Simulation summary

* c-silicon, tin on a lattice site next to platinum on a lattice site, charge +1, spin 1/2, about Cs symmetry, nucleus: Si with 1 Pt at 2.34 Å and 3 Si at 2.34 to 2.39 Å, 4.04 Å from the atom with the most spin, mean of 2 alike: HSE06 (remark: the isotropic part lacks core polarization) principal ²⁹Si hyperfine value (smallest in size) -5.77 MHz, principal ²⁹Si hyperfine value (middle in size) -7.62 MHz, principal ²⁹Si hyperfine value (largest in size) -28.6 MHz